Simulation summary

* In3GaAl4Sb8 (space group Pm): evGW0@r²SCAN theoretical band gap 1.1 eV
* PtCuAl6 (space group Pmmm), Si substituting for Al (site 1 of 3), 1 in 24: optB88-vdW (remark: doubtful: it includes the strain energy of another functional's geometry) substitution energy 0.7 eV
* Ba2AuInO4 (space group P4/mmm), Co substituting for Au, 1 in 4: DD-r²SCANH theoretical E_gap (HOMO-LUMO) 2.790 eV, total magnetic moment per cell 2 μ_B, max. atomic spin moment ms 1.930 μ_B
* Sr3AsP (space group P3m1): vdW-DF2 (remark: doubtful: it includes the strain energy of another functional's geometry) Sr3P2–Sr3As2 mixing energy (P-3m1 endmembers as reference) 1.842 meV atom⁻¹
* Pd3AgCuAu3In4 (space group P3m1): PBEsol average DOS within approximately ±0.4 eV of the Fermi level 0.322 states/eV per atom
* FeNi3B2 (space group C2), neutral Fe-on-Ni antisite (Fe_Ni) (next to 4 B, 1 Fe and 10 Ni), 36-atom host supercell: PBEsol average DOS within approximately ±0.4 eV of the Fermi level 0.732 states/eV per atom, electron spin polarization in an energy window around EF -26.85 %, total magnetic moment per cell 14.93 μ_B, max. atomic spin moment ms 1.939 μ_B
* Ca3YAl8 (space group P3m1), Ti substituting for Ca (Ti_Ca) (next to 12 Al and 4 Ca), substituted fraction x = 1/9: r²SCAN+D3(BJ) average DOS within approximately ±0.4 eV of the Fermi level 0.500 states/eV per atom
* delta′-NbN: rev-vdW-DF2 average DOS within approximately ±0.4 eV of the Fermi level 0.214 states/eV per atom
* GdNi3PdIn (space group R3m): PBEsol heat of formation -0.5 eV/atom
* CsRbZn2P2 (space group P-3m1), Ba substituting for Cs (Ba_Cs), substituted fraction x = 1/4: DD-r²SCANH (remark: doubtful) total magnetic moment per cell 0.500 μ_B, max. atomic spin moment ms 0.022 μ_B
* Cu5Ge (space group Cmmm), neutral Cu-on-Ge antisite, 36-atom cell: HSE06 average DOS within approximately ±0.4 eV of the Fermi level 0.243 states/eV per atom
* CaGa4O7 (space group C2/c), C substituting for Ga (C_Ga) (site 2 of 2), substituted fraction x = 1/8: PBEsol theoretical largest eigenvalue gap in the neighborhood of the Fermi level 1.906 eV, theoretical E_gap (HOMO-LUMO) 0.000 eV
* V5S8 (space group C2/m), Hf substituting for vanadium (Hf_V) (site 1 of 3), substituted fraction x = 1/10: r2SCAN theoretical E_gap (HOMO-LUMO) 0.077 eV
* W2ReS4Se2 (space group Cm): rVV10 average DOS within approximately ±0.2 eV of the Fermi level 0.531 states/eV per atom
* In2Ga4As5Sb (space group Pm), Si substituting for Ga (Si_Ga) (site 1 of 4), substituted fraction x = 1/8: r²SCAN+rVV10 (remark: doubtful: it includes the strain energy of another functional's geometry) substitution energy 1.4 eV
* BaAu3Ge (space group I4mm), (100) surface, 4.7 Å film: r2SCAN average DOS within approximately ±0.2 eV of the Fermi level 0.595 states/eV per atom